With r2SCAN, we obtain for L12 Fe3Ge a formation energy of -0.08 eV/atom.
Calculations on VRh2 (Pnma) with r2SCAN yield a formation energy of -0.42 eV/atom.
Calculations on CaPtGa (P213) with r2SCAN yield a formation energy of -0.89 eV/atom.
Calculations on GaV3C (Cmcm) with r2SCAN yield a formation energy of -0.49 eV/atom.